ScIr6Ga in Fm-3m by PBE -> volume 14.9 A^3/atom
LiCoSi in P4/nmm by PBEsol -> magnetization M 0.00 Bohr magnetons per atom
KSbF6 in P312 by HSE06 -> magnetization M 0.00 Bohr magnetons per atom
TiWN2 in P6_3/mmc by r2SCAN -> computed bandgap energy 0.00 eV